Calculated properties

* amorphous Al2O3 with 7.2×10¹⁴ OH/cm², reaction O-H* + AlMe3 → O-AlMe2* + CH4 (first ligand exchange), 1.11 nm² surface cell: r2SCAN+rVV10 (remark: not checked against measurements; one patch of a glass that a learned potential made) E_ads before reaction (negative = bound) -1.87 eV, ΔE_rxn from the separated reactants to the separated products -3.37 eV, reaction energy to the adsorbed product state, referenced to the separated reactants, before desorption -3.58 eV, desorption energy of the gas-phase product 0.20 eV
* wurtzite ZnS with 8.33% Ca on the cation sublattice, cell relaxed to zero stress, single Zn44Ca4S48 SQS, all units switched together via the layered hexagonal phase: r2SCAN+rVV10 (remark: this method missed its lab check; real films switch at far lower fields) homogeneous-switching coercive field from the path's steepest slope, forward 28.4 MV/cm, E_c,int from the path's maximum slope, backward direction 28.6 MV/cm
* Si30C10O55H30 supercell representing OSG (SiCOH) with 1 terminal methyl per 3 Si, reaction Si-CH3 + H2S → Si-SH + CH4 of one molecule with one Si-CH3 bond, single typical site: bond length 1.83 Å, Si under attack with 3 O and 1 C neighbors, departing C with 3 H and 1 Si neighbors and angles to the bond of 110°, 111° and 112°: r2SCAN+rVV10 (remark: not checked against measurements; the glass is a bond-switching model) relative energy ΔE of the reactant complex (free gas + empty glass = 0) -0.42 eV
* Si vacancy with added 4 H near the interface of Si3N4 on Si(001), depth in Si = 1.2 Å, relative to interface 1: HSE (remark: one site in one model; includes a wider rearrangement of the stack; the carrier is trapped on other atoms nearby; not checked against measurements) binding energy (positive if bound) relative to 4 separate atoms of interstitial H 8.5 Å into the Si (Fermi level at mid-gap of Si) 7.48 eV, binding energy (positive if bound) relative to 4 separate atoms of interstitial H 8.5 Å into the Si (Fermi level at the CBM of Si) 6.91 eV
* the transition state of the gas-phase protolysis ZrF4 + HN(CH3)2 → Zr(N(CH3)2)F3 + HF, singlet path: ωB97X-D3(BJ) interatomic distance R(H-F) of the incipient bond 0.94 Å, forming-bond H-F Mayer BO 0.92
* CO2* → CO* + O* on Ir(211) precovered with 5.5 O/nm², surface cell area 1.09 nm²: optB88-vdW//rev-vdW-DF2 (remark: not checked against measurements) ΔE of reaction with adsorbates at infinite separation 0.05 eV
* bare Co(0001), B atom (in B2H5; bonded to 3 H and B, and to 3 Co of the surface) of the adsorbed product of the step B2H6 → H* + B2H5* (B2H6 dissociates at its B-H bond), coverage 1.19 per nm²: r2SCAN+rVV10 (remark: the product may have lower forms) minimum B–H bond length 1.29 Å, largest bonded B–H distance 1.35 Å, interatomic distance between bonded B atoms 1.77 Å, smallest r(B–Co) to a substrate atom 2.01 Å, largest B(adsorbate)–Co(surface) bond distance 2.19 Å, vertical distance above the highest heavy atom of the adsorbate-free surface 1.6 Å
* the aqueous cleavage of the Si-O bond of SiF3-OSiH3 (a cluster model of SiO2) by acid hydrolysis with H3O⁺, 6 further explicit waters, etchant at 1 mol/L, associative path: ωB97M-V/SMD//B3LYP-D4 (remark: this method missed its lab check; no saddle was found, so a constrained structure stands in for it; probably too high, as the hydronium must stay beside the bond) electronic energy of the fourth transition state (Si–O bond breaking) with respect to the isolated reactants -15.5 kJ mol⁻¹
* alpha-quartz GeO2 (P3121), F on O's site next to a vacancy of O, charge 0, spin 1/2, about C1 symmetry, nucleus: O with 2 Ge at 1.73 to 1.78 Å, 1.78 Å from the atom with the most spin, the higher in isotropic coupling's size of 2 such: r2SCAN on HSE06 geometries (remark: this charge is never the stable one; in a test radical the isotropic part was over 25% off the all-electron value) a_iso(¹⁷O) -61.9 MHz, uniaxial hyperfine constant b of the oxygen-17 nucleus (A∥ = a + 2b) -12.7 MHz
* a single Ir adatom on Ni(100): transition-state theory on r2SCAN+rVV10 with RPBE's prefactor (remark: this method missed its lab check on barriers) hopping rate per path in the easiest direction at 25 °C 3.4e-08 s⁻¹, hopping rate per path in the easiest direction at 100 °C 0.00033 s⁻¹, hopping rate per path in the easiest direction at 250 °C 12 s⁻¹, hopping rate per path in the easiest direction at 400 °C 3900 s⁻¹
* polar orthorhombic (Pca21) Hf0.5Zr0.5O2 with Sc on 6.25% of the cation sites and H on 3.12% of the anion sites, zero pressure, single Hf15Zr15Sc2O62H2 SQS realization, uniform (no nucleation or domain walls) switching through the tetragonal phase: GGA-PBEsol (remark: not checked against measurements) barrier height for polarization switching 55.7 meV per formula unit, E_reversed − E_initial (dopants fixed in place) 7.1 meV per formula unit, c-axis spontaneous polarization, half the polarization change on switching 51.9 μC/cm2
* CHOH* ⟶ HCO* + H* on the Si-terminated ZrSi2(021) surface (c < a < b): RPBE//rev-vdW-DF2 activation energy from the adsorbed reactant 0.57 eV
* amorphous In-Ga mixed oxide with a molar In-to-Ga ratio of 1:5, Ga atom (bonded to 5 O at 1.90 to 1.99 Å), defect-free, melt-quenched sample 6: r2SCAN with semicore states (remark: such values missed their lab check; a learned potential made the glass; the sign means little, as η is near 1) nuclear quadrupole coupling constant C_Q of ⁷¹Ga -10.9 MHz
* GaAs (F-43m), Fe on Ga's site at the perfect screw dislocation, Burgers vector 1/2⟨110⟩, line along ⟨110⟩, core structure: glide set, reconstructed with a double period, one defect per 16.0 Å of line: r²SCAN Fe nearest-neighbour distance at the dislocation core (q = -1) 2.46 Å, q_Löwdin(Fe) at the dislocation core, defect charge q = -1 0.97 e, Hirshfeld magnetic moment of Fe at the dislocation core in charge state -1 3.37 μ_B, distance from the dislocation core center to the most stable site, q = -1 2.8 Å, excess Voronoi volume, in the undecorated dislocation core, of the lowest-energy site for defect charge -1 5.6 %
* β-gallia, Zn(Ga)–Fe(Ga) center, charge -1, spin 5/2, on the Ga site with 4 O at a mean 1.84 Å and the Ga site with 6 O at a mean 2.00 Å, about C1 symmetry, nucleus: O with 2 Ga at 1.84 to 1.94 Å and 1 Fe at 1.97 Å, 1.97 Å from the atom with the most spin: r2SCAN on HSE06 geometries ¹⁷O quadrupole coupling constant 4.10 MHz, net spin within the atom's Voronoi cell 0.147 electrons
* the aqueous cleavage of the Ta-O bond of TaO(OH)2-OTaO(OH)2 (a cluster model of Ta2O5) by water (helped by NH3), 3 further explicit waters, etchant at 1 mol/L, hydrolysis: ωB97M-V/SMD//B3LYP-D4 (remark: this method missed its lab check; includes the metal's uptake of water; the metal may hold too few waters; forms with a further bridge, which can be much lower, were left out) electronic energy of the product complex relative to the isolated reactants -143.0 kJ mol⁻¹
* elemental silicon, Co(i)–In(Si) center, charge 0, spin 1, about C3v symmetry, nucleus: Si with 4 Si at 2.33 to 2.39 Å and 1 Co at 2.46 Å, 2.46 Å from the atom with the most spin, mean of 3 alike: r2SCAN on HSE06 geometries net spin within the atom's Voronoi cell 0.026 electrons
* amorphous mixed oxide of indium, gallium and zinc in the atomic proportions 2:3:1, O atom (bonded to 3 Ga and 1 Zn; to 2 Ga and 1 Zn without the defect; 3.70 Å from the defect) at an O vacancy (charge +2; the missing O was bonded to 2 In, 1 Ga and 1 Zn; nearest metals In at 2.0 Å, Zn at 2.0 Å, In at 2.4 Å, Ga at 2.6 Å and Ga at 3.6 Å): HSE06 on r2SCAN geometries (remark: such values missed their lab check; a learned potential made the glass) NQCC C_Q for ¹⁷O -4.21 MHz
* polar Pca2₁ phase of HfO2 with 12.5 cat.% Y and compensating vacancies on 3.12% of O sites, film orientation (001), biaxial strain -2%, alloy model: one Hf28Y4O62 SQS, domain state: single, tensor axes: 1 = long axis, 3 = P direction from the fluorite reference: r2SCAN+rVV10 (remark: not checked against measurements) elastic constant C11 407 GPa, elastic constant C22 402 GPa, elastic constant C33 428 GPa, elastic constant C23 154 GPa, elastic constant C13 142 GPa, elastic constant C12 196 GPa
* bare Cu(100), ordered monolayer of the alcohol C10H5F17O (R-OH → RO* + ½ H2, R = 1H,1H,2H,2H-perfluorodecyl), 3.16 molecules per nm², 1 per cell: rev-vdW-DF2 (remark: this kind of calculation missed its lab check; such changes were mostly too negative) work function change upon coating 0.49 eV
* reaction N2H4* → 2 NH2* on Rh(111) precovered with 1.3 hfac per nm², 1.57 nm² cell, hfac: hexafluoroacetylacetonate: rev-vdW-DF2 (remark: not checked against measurements) ΔE of reaction with adsorbates at infinite separation -1.17 eV
* Cl_O in amorphous In-Ga-Zn-O (In:Ga:Zn = 2:1:2), first shell of the O site before the defect is introduced: Ga at 1.82 Å, In at 2.17, 2.27 and 2.31 Å: r²SCAN (remark: a learned potential made the glass; not checked against measurements; one site in one model) ΔE for filling V_O with ½Cl2 (q = +2 → +1, E_F = E_CBM, negative if favorable) -1.55 eV
* amorphous Ga-Zn mixed oxide with a molar Ga-to-Zn ratio of 1:1, H atom (neighbours Ga at 1.56 Å (which has 3 O), Ga at 1.99 Å (3 O); nearest O at 2.52 and 2.61 Å) at an O vacancy holding one H (charge -1; as H on metal; the missing O was bonded to 2 Ga and 1 Zn; nearest metals Ga at 1.7 Å, Ga at 2.0 Å, Zn at 2.2 Å, Ga at 3.6 Å and Ga at 3.6 Å): r²SCAN (remark: such values missed their lab check, which had only other elements; a learned potential made the glass; metals trap two of the electrons) quadrupolar coupling C_Q(²H) 0.077 MHz, asymmetry parameter η of the electric field gradient tensor 0.19
* vitreous As2Se3, reaction As-Se + HF → As-F + H-Se of one molecule with one As-Se bond, in the reactant complex for cleavage of one typical As–Se bond (length 2.4 Å, As–Se–As angle 100°, As center bound to 3 Se, departing Se to 2 As): r2SCAN+rVV10 (remark: a learned potential made the glass) d(As–Se) between the attacked and leaving atoms 2.40 Å, As–F distance (attacked atom to the molecule's F) 3.79 Å, separation between the incoming molecule's F and the transferred H 0.96 Å, leaving Se–transferred H separation 4.09 Å